Computed values

The point defect Lu$_\text{Ba}$ in BaCuP$_{2}$O$_{7}$ (P$\bar{1}$, no. 2) (on 1 of 4 sublattice sites) was studied in r2SCAN meta-GGA, where its average bond length at the dopant site (10 nearest neighbors) equals 2.691 Å and its change in cell volume per atom equals 0.259 %.